Simulation summary

Calculations on the H-transfer step from adsorbed CH3C(C)CH2 to the Ru(10-11) surface, CH3C(C)CH2* → CH3C(C)CH* + H* with harmonic transition-state theory on rev-vdW-DF2 (remark: this method missed its lab check on barriers) yield a 200 °C forward rate constant, log10(k/s⁻¹) of 11.2, a 300 °C forward rate constant, log10(k/s⁻¹) of 11.6, a 400 °C forward rate constant, log10(k/s⁻¹) of 11.9 and a base-10 logarithm of the per-site reverse rate constant in s⁻¹ at 300 °C and unit coverages of 6.0.
With RPBE//rev-vdW-DF2, we obtain for the reaction CH2CHCCHCHCHC* + O* → CHCHCCHCHCHC* + OH* on Rh(111) an Ea relative to separately adsorbed reactants of 1.44 eV.
Calculations on an F atom (bonded to 2 W of the surface; one of 2 alike) of reacted F2 (split into 2 × F (on W)) on bare (110)-oriented tungsten surface (adsorbed at an areal density of 0.88/nm²) with PBEsol ΔSCF on r2SCAN+rVV10 geometries (remark: not checked against measurements; other products may be lower) yield a F 1s XPS chemical shift referenced to F bonded to F in gas-phase F2, with the work function of the surface without adsorbate added of -7.43 eV.
With PBE0-D3(BJ) on r2SCAN+rVV10 geometries, we obtain for one H2 molecule in Si2N2O (amorphous) (remark: not checked against measurements; a learned potential made the glass) a solution energy at the most stable site (relative to the free gas, negative if bound, median of 5 cells) of -0.12 eV.
Calculations on the oxygen–hafnium neutral-atom pair in isolation (spin-polarized (unrestricted), lowest state found) with scalar-relativistic PBE0 (remark: unlike r2SCAN's) yield a net number of unpaired spins at a separation of 0.4 Å of 0.00, a net number of unpaired spins at a separation of 0.6 Å of 2, a net number of unpaired spins at a separation of 0.7 Å of 2 and a net number of unpaired spins at a separation of 0.8 Å of 2.
With transition-state theory on optB88-vdW//r2SCAN+rVV10, we obtain for bis(diethylamino)silane adsorbed on a full inhibitor layer of (dimethylamino)trimethylsilane (bound by SiMe3(NMe2) → SiC5H14N* + ½ H2; 2.0 per nm²), less one molecule per cell, on Mo (110), bare (1.54 nm² supercell) (remark: not checked against measurements; with estimated vibrations) an activation energy for molecular desorption from the Arrhenius equation at 250 °C of 3.15 eV, a log10 k_des (k_des in s⁻¹) for desorption of the intact molecule at 150 °C of -17.4, a log10 k_des (k_des in s⁻¹) for desorption of the intact molecule at 250 °C of -10.1 and a log10 k_des (k_des in s⁻¹) for desorption of the intact molecule at 350 °C of -5.3.
Calculations on a surface Hf atom (bonded to 6 O, and to O of the adsorbate; 3.1 Å below the adsorbate-free surface's top heavy atom) beside reacted hexafluoroacetylacetone (enol) (split into C5HF6O2 (on Hf) and H (on O)) on amorphous HfO2 with 6.7 OH per nm² (coverage 0.84 per nm²) with r2SCAN+rVV10 (remark: one small patch, and a learned potential made the glass; other products may be lower) yield a smallest bonded Hf–O distance of 2.04 Å, a maximum bond distance r_max(Hf–O) of 2.26 Å and a r(Hf_surf–O_ads) of 2.31 Å.
With PBE0-D3(BJ)//ωB97X-D3(BJ), we obtain for the gas-phase electron-impact dissociative ionization InFI + e⁻ → I⁺ + InF + 2e⁻ (remark: not checked against measurements) a 0 K thermochemical threshold energy of 11.22 eV.
Calculations on trimethyl(pyrrolidino)silane adsorbed on α-cristobalite SiO2(101) with 4.9 single silanols per nm² (coverage 0.61 per nm², intact) with ωB97M-V//r2SCAN+rVV10 (remark: the same calculation in r2SCAN+rVV10 missed its lab check) yield an adsorption energy, defined as E(adsorbate/surface) − E(surface) − E(free adsorbate) of -1.03 eV.
Calculations on an O atom (bonded to 1 In, 1 Ga and 1 Zn; 3.22 Å from the defect) at an O vacancy holding one H (charge -1; as H on metal; the missing O was bonded to 3 In; nearest metals In at 1.9 Å, In at 2.0 Å, In at 2.2 Å, Zn at 3.0 Å and In at 3.1 Å) in a-InGaZnO4 with HSE06 on r2SCAN geometries (remark: such values missed their lab check; a learned potential made the glass; it may ionize in a larger cell; metals trap two of the electrons, and in HSE06 such forms are almost never as stable as charge +1) yield a ¹⁷O quadrupole coupling C_Q (eQV_zz/h) of 4.41 MHz.
With r2SCAN + Boltzmann transport with a constant relaxation time, we obtain for Al5W in P6_322, #182 (r2SCAN-relaxed structure) (remark: this method missed its lab check on Hall coefficients for a constant mean free path) an ordinary Hall effect (OHE) coefficient in a weak a-axis magnetic field at 295 K (negative for electrons) of -4.34 ×10⁻¹⁰ m³/C, a RH (ordinary, B → 0, B ∥ c, T = 295 K, negative if electron-like) of -1.13 ×10⁻¹⁰ m³/C and an ordinary ⟨RH⟩ (295 K, B → 0, orientation average) of -3.27 ×10⁻¹⁰ m³/C.
With HSE06, we obtain for N on O's site next to N on O's site in bixbyite In2O3 in Ia-3 (charge +1, spin 1/2, about C2 symmetry, nucleus: O with 4 In at 2.12 to 2.27 Å, 3.28 Å from the atom with the most spin, mean of 2 alike) a p-projected spin magnetization within the atom's PAW sphere of 0.013 electrons.